DFT results

crystal & symmetry & system & theory & remark & effective phonon energy ħΩ in charge state +1, along the +1/0 configuration coordinate [meV] & relaxation energy in charge state 0, from the equilibrium geometry of charge state +1 [eV] & electron–phonon coupling strength (Huang–Rhys factor) in charge state 0, from the geometry of charge state +1 & effective phonon energy ħΩ in charge state 0, along the +1/0 configuration coordinate [meV] \\
\hline
monoclinic HfO2 & P21/c & Sr on Hf's site next to interstitial H, net spin 0 μB at charge +1 and 1 μB at charge 0 & DD-r²SCAN & one charge is never the lowest (negative U); such values missed their lab check & 41 & 4.40 & 150 & 29 \\